Q: What does DFT-PBEsol give for HfNb3O8 (space group Cmmm) (-0.8% uniaxial strain along [100])?
A: The volume is 11.8 Å^3/atom.

Task: estimate the CHGNet 0.3.0 (machine-learned potential) result for NbCd (space group Pmma, orthorhombic).
Answer: volume 19.3 Å^3/atom

Q: What does EAM (force field) give for WAg (space group Cmmm, orthorhombic) (pressure: 7.5 GPa)?
A: The volume is 16.4 Å^3/atom.

Q: What does optB88-vdW give for Li₂RhScO₄ (space group P3̄m1, trigonal)?
A: The volume is 12.3 Å^3/atom.